- HfTi$_3$Ni$_4$Si$_4$ (#215), neutral Ti vacancy, supercell size: 24 atoms, reference: pure elements: vdW-DF-C09 (remark: doubtful: it includes the strain energy of another functional's geometry) formation energy 5.25 eV
- TiMo$_2$Se$_2$Te$_4$ (#156), neutral Te vacancy (site 1 of 4), supercell size: 36 atoms, reference: pure elements: r2SCAN (remark: doubtful: it includes the strain energy of another functional's geometry) formation energy 2.64 eV
- Zr3Pd3Zn2Al (Cm), Cu substituting for Zn, 1 in 12: PBEsol substitution energy 0.47 eV
- V2TiO5 (Cmcm), (001) surface, 14.6 Å film: HSE12 theoretical band gap 2.64 eV
- MgPbSSe (#187): PET-OMat-S (machine-learned potential) formation energy -0.86 eV/atom
- Zr$_5$Ru$_4$Cu (#123), (110) surface plane, t$_{film}$ = 6.8 Å: r2SCAN mean distance to the nearest neighbour 2.724 Å, distance between the film's outermost nuclei 4.702 Å, shortest distance between two atoms 2.621 Å
- MgFeBi$_2$O$_6$ (#146), Sb substituting for Bi (site 2 of 2), site fraction 1/8: PBEsol density of states within about 0.4 eV of the Fermi level 0.300 states/eV per atom, spin polarisation near the Fermi level -80.84 %, net spin moment of the cell 16 μB, largest spin moment on one atom 3.763 μB
- IrAl$_5$ (#140), neutral Al interstitial, simulation box of 24 atoms: r2SCAN largest shift of a host atom 0.222 Å
- BaZnIn$_6$ (#123), neutral Ba vacancy, simulation box of 32 atoms: LDA density of states within about 0.4 eV of the Fermi level 0.324 states/eV per atom
- Sn$_6$B$_3$O$_9$BrCl$_2$ (#146): PBEsol volume 18.1 Å³/atom
- ZnBF5 (C2/c), Bi substituting for Zn, 1 in 4: PET-OMat-S+D3(BJ) (machine-learned potential) substitution energy 1.57 eV
- HfMnPd6 (P4/mmm): PBEsol+DMFT largest lasting moment of a d shell in the paramagnet 4.142 μB, largest instantaneous moment of a d shell 4.215 μB
- Pt7Ag (Fm-3m): r2SCAN density of states within about 0.4 eV of the Fermi level 1.118 states/eV per atom
- Zn$_3$Se$_2$S (#119): Stillinger-Weber (force field) elastic constant C44 39.63 GPa, Poisson's ratio (Hill average) 0.315, longitudinal speed of sound in a polycrystal 4.944 km/s, transverse speed of sound in a polycrystal 2.572 km/s, elastic Debye temperature 306.3 K
- Sb$_3$AsS$_6$ (#11): rVV10 theoretical smallest direct gap 0.473 eV
- Pd$_2$Te$_3$ (#166): r2SCAN-L density of states within about 0.2 eV of the Fermi level 0.404 states/eV per atom
- LaF$_3$ (#176), Zr substituting for La, site fraction 1/12: r2SCAN lattice constant a 6.245 Å, lattice constant c 3.828 Å, mean distance from the doped site to its 9 nearest neighbours 2.315 Å, change in volume per atom -2.007 %
- YNi$_4$Cd (#216): PBEsol density of states within about 0.4 eV of the Fermi level 0.865 states/eV per atom
- YScSe2 (R3m), neutral H interstitial, 28-atom cell, from the pure elements: r2SCAN formation energy -0.72 eV
- B8 MgTe, Be substituting for Mg, dopant: Be, 12.5%: DD-r2SCANH theoretical widest gap near the Fermi level 2.030 eV, theoretical gap between filled and empty levels 2.030 eV [experiment: undoped MgTe (phase not stated): band gap 3.5 eV (approximate value)]
- CsO (Cmce), (110) surface, 10.6 Å film: HSE06 mean distance to the nearest neighbour 2.147 Å, distance between the film's outermost nuclei 9.053 Å, shortest distance between two atoms 1.473 Å
- AgAlTe2 (Pmn21), (010) surface, 8.8 Å film: HSE06 surface energy 0.14 J/m2
- Sc$_8$SiAs$_3$Te$_4$ (#166), neutral Si-on-Te antisite (site 2 of 2), simulation box of 32 atoms: LDA density of states within about 0.4 eV of the Fermi level 0.349 states/eV per atom
- La$_2$YNi (#99): r2SCAN lattice constant a 3.512 Å, lattice constant c 9.311 Å